triclinic intermetallic Nb3Cr2In (P-1, No. 2) by r²SCAN => volume 17.0 Å³/atom
tetragonal scandium iridium gallium boride Sc2Ir5GaB2 (P4/mbm, No. 127) by r²SCAN => volume 13.3 Å³/atom
Cu7O3 (R-3) by r²SCAN => volume 12.4 Å³/atom
monoclinic indium gallium selenide InGaSe (P21/m, No. 11) by r²SCAN+rVV10 => volume 25.3 Å³/atom
trigonal lead tin iodide PbSnI3 (P-3m1, No. 164) by r²SCAN+rVV10 => volume 43.6 Å³/atom
monoclinic gold chromium fluoride AuCrF7 (C2/c, No. 15) by r²SCAN+U+rVV10 => volume 12.8 Å³/atom
orthorhombic magnesium ruthenium oxide Mg3RuO5 (Cmme, No. 67) by r²SCAN => volume 10.5 Å³/atom
monoclinic zinc beryllium molybdenum nitride ZnBe3Mo4N8 (Pm, No. 6) by r²SCAN => volume 9.2 Å³/atom
monoclinic magnesium gold indium sulfide MgAuInS2 (C2/m, No. 12) by r²SCAN+rVV10 => volume 19.9 Å³/atom
tetragonal ruthenium iridium oxide Ru2IrO5 (P4/m, No. 83) by r²SCAN => volume 13.5 Å³/atom
orthorhombic zirconium tantalum nitride ZrTaN3 (C2221, No. 20) by r²SCAN => volume 11.2 Å³/atom
NiGa2Al2O8 (C2/m), no spin by r²SCAN => volume 9.6 Å³/atom
orthorhombic strontium hafnium oxide SrHf2O5 (Immm, No. 71) by r²SCAN => volume 13.1 Å³/atom
MgSb5 (C2/m) by r²SCAN+rVV10 => volume 31.7 Å³/atom
monoclinic Ba2Ge2Bi (C2/m, No. 12) by r²SCAN => volume 33.5 Å³/atom
rhombohedral calcium titanium oxide Ca3TiO5 (R-3m, No. 166) by r²SCAN => volume 14.9 Å³/atom